formula; case; theory; remark; transition level above valence band of 4H-SiC (+2/+1) [eV]
Sb substituting for the Si atom at a dangling-bond site (three C back bonds) near the interface between SiO₂ and the polar faces of 4H-SiC; at a depth of 0.8 Å in 4H-SiC, measured from interface 1 between its Si face (0001) and SiO₂; HISS; "one site in one model; one charge is only metastable; the same calculation in HSE06 missed its lab check"; -0.29